| formula | case | theory | d_min(Ge–O), q = 0 [Å] | Ge off-site displacement, q = 0 [Å] |
|---|---|---|---|---|
| tausonite (STO) | Ge_Ti | HSE06 | 1.92 | 0.00 |